First-principles data

When Sr2IrZn (space group P21/m, no. 11) is calculated with r2SCAN, the electronic density of states near the Fermi level (within about 0.2 eV) is 0.376 states/eV per atom. When In3GaAl3P7 (space group R3m, no. 160) (+2% isotropic strain within the (0001) plane) is calculated with HSE06, the calculated Eg^dir is 1.836 eV, the energy relative to the unstrained structure is 9.215 meV per atom and the mean in-plane stress σ∥ (positive = tensile) is 3.253 GPa.